{"formula": "rubidium telluride (RbTe4)", "sg": "P2_1/c", "xc": "a learned potential, harmonic, on a structure that the potential relaxed and DFT didn't", "lowest Γ-point optical phonon frequency from a machine-learned potential (negative if imaginary) [cm^-1]": 22, "highest Γ-point phonon frequency without LO-TO splitting (machine-learning potential) [cm^-1]": 171, "lowest cell-doubling zone-boundary phonon frequency (MLIP, imaginary modes shown as negative) [cm^-1]": 15, "highest phonon wavenumber calculated with a machine-learning force field [cm^-1]": 172, "average vibrational frequency calculated with a machine-learned force field [cm^-1]": 83, "MLIP ratio of the top to the bottom of the first phonon gap (1 if gapless)": 1.06}
{"formula": "type-a potassium copper fluoride", "xc": "r²SCAN+rVV10", "maximum local moment m_max [μB]": 0.73, "saturation magnetic polarisation J_s [T]": 0.00, "energy change from FM to the most stable non-FM ordering [meV per magnetic atom]": -51, "expt.": "ordered moment 0.54 μB (tetragonal D4h^18, for Cu, 4.2 K)"}
{"formula": "GaKSbH", "sg": "P3m1", "xc": "hybrid DFT (HSE06)", "theoretical band gap E_g [eV]": 1.48}
{"formula": "Mg2Cd intermetallic", "sg": "Pnma", "xc": "DFT (r2SCAN)", "solar absorptance of a flat surface [%]": 17, "−Re(ε)/Im(ε) at a wavelength of 250 nm": 5.81, "reflectance (250 nm) [%]": 88, "daylight transmittance at a film thickness of 10 nm [%]": 15, "polarization contrast in reflectance at 250 nm [points]": 2}
{"formula": "NaIO3 (sodium iodate)", "sg": "Pnma", "case": "temperature: 300", "xc": "Boltzmann equation in PET-MAD, on a structure that the potential relaxed and DFT didn't", "isotropic average of the lattice thermal conductivity κ_l at 300 K from MLP-based BTE calculations [W/m·K]": 1.77, "lattice contribution to the thermal conductivity at 300 K, maximum over all directions (Boltzmann transport, machine-learnt potential) [W/m·K]": 1.91, "lattice contribution to the thermal conductivity at 300 K, minimized over direction (Boltzmann equation, ML interatomic potential) [W/m·K]": 1.65, "highest-to-lowest directional ratio of lattice thermal conductivity κ_l at 300 K obtained by solving the BTE with a machine learning potential (MLP)": 1.15, "Tr(κ_L)/3 of the isotope-pure crystal at 300 K from the phonon Boltzmann equation with an ML interatomic potential [W/m·K]": 1.77, "avg. phonon linewidth/frequency (300 K, BTE, ML potential) [%]": 3.6}
{"formula": "calcium lutetium arsenide (Ca2Lu5As5)", "sg": "I4/mmm", "xc": "a learned potential, which relaxed it where DFT didn't", "MLIP equilibrium volume V_0 [Å³/atom]": 26.28, "formation energy E_f from a purely MLIP-based relaxation [eV per atom]": -1.359, "ML-potential energy above competing phases at the potential's own optimised structure [meV per atom]": 46}
{"formula": "lutetium ruthenium hydride (Lu3RuH8)", "sg": "Pm-3m", "xc": "DFT (PBE)", "net spin moment [μB/atom]": 0.00}
{"formula": "ScCuSn", "sg": "P63mc", "xc": "PBEsol, at 300 K with vibrations", "V(300 K) from PBEsol including phonons [Å³/atom]": 18.74}
{"formula": "TiZr2GeO8", "sg": "Cmm2", "xc": "r²SCAN, of the electrons alone, at long wavelengths", "real part of the refractive index": 2.254, "Δn": 0.146}
{"formula": "Ga2SrGeO6", "sg": "C2/m", "xc": "hybrid DFT (HSE06)", "volume per atom [Å³/atom]": 13.0}
{"formula": "c-sodium thioantimonate", "xc": "r²SCAN+rVV10", "mass density [g/cm³]": 2.94, "signed distance to the hull of all other phases (positive above) [meV per atom]": -15, "cohesive energy per atom [eV per atom]": 3.25}
{"formula": "CeTh2O6", "sg": "Immm", "xc": "DFT (r2SCAN)", "κ_L (avg., isotopically pure, 300 K, r2SCAN-BTE) [W/m·K]": 9.80, "Γ_4ph/Γ_total of heat-carrying phonons at 300 K (r2SCAN, BTE) [%]": 4}